6-layer MoS<sub>2</sub> in AbA BcB AbA CaC BcB CaC stacking, anion positions in capital letters, lowest atomic plane first by rev-vdW-DF2 with spin-orbit coupling (remark: not checked against measurements) → mean electrostatic potential at layer 2's atoms minus layer 1's (from the bottom) -51.3 mV, mean electrostatic potential at layer 3's atoms minus layer 2's (from the bottom) 61.6 mV, mean electrostatic potential at layer 4's atoms minus layer 3's (from the bottom) 63.3 mV, mean electrostatic potential at layer 5's atoms minus layer 4's (from the bottom) 62.0 mV, mean electrostatic potential at layer 6's atoms minus layer 5's (from the bottom) -70.4 mV
6-layer stack of BN in Ab Bc Ca Ab Ca Ab stacking, anion positions in capital letters, lowest atomic plane first by rev-vdW-DF2 with spin-orbit coupling (remark: not checked against measurements) → mean electrostatic potential at layer 2's atoms minus layer 1's (from the bottom) 163.0 mV, mean electrostatic potential at layer 3's atoms minus layer 2's (from the bottom) 143.2 mV, mean electrostatic potential at layer 4's atoms minus layer 3's (from the bottom) 135.9 mV, mean electrostatic potential at layer 5's atoms minus layer 4's (from the bottom) -132.0 mV, mean electrostatic potential at layer 6's atoms minus layer 5's (from the bottom) 102.8 mV
4-layer GaSe slab in the AbbA/CaaC/AccA/CaaC stacking order, anion positions in capital letters, lowest atomic plane first by LDA (remark: not checked against measurements) → mean electrostatic potential at layer 2's atoms minus layer 1's (from the bottom) 42.1 mV, mean electrostatic potential at layer 3's atoms minus layer 2's (from the bottom) -1.0 mV, mean electrostatic potential at layer 4's atoms minus layer 3's (from the bottom) -10.3 mV
a 3-layer stack of α-In2Se3-type In2S3 (fourfold side up) in AcBbA BaCcB CbAaC stacking, sites lettered from the bottom, anions in capitals by r2SCAN+rVV10 (remark: not checked against measurements; rough, as the gap is nearly or fully closed) → mean electrostatic potential at layer 2's atoms minus layer 1's (from the bottom) 965.4 mV, electron transfer upward from layer 1 to layer 2 15.97 ×10¹² cm⁻², mean electrostatic potential at layer 3's atoms minus layer 2's (from the bottom) 976.2 mV, electron transfer upward from layer 2 to layer 3 15.54 ×10¹² cm⁻²
a 4-layer stack of GaS in AbbA BaaB AccA CaaC stacking, sites lettered from the bottom, anions in capitals by rev-vdW-DF2 with spin-orbit coupling (remark: not checked against measurements) → mean electrostatic potential at layer 2's atoms minus layer 1's (from the bottom) 7.5 mV, mean electrostatic potential at layer 3's atoms minus layer 2's (from the bottom) -16.6 mV, mean electrostatic potential at layer 4's atoms minus layer 3's (from the bottom) -7.6 mV